complex of W_Mo and a nearby H adatom in unsupported monolayer 2H-MoTe2 by r2SCAN+rVV10 (remark: the same atoms are lower as another defect; not checked against measurements) => formation energy when neutral (from bcc W, H2 gas and bcc Mo) 2.25 eV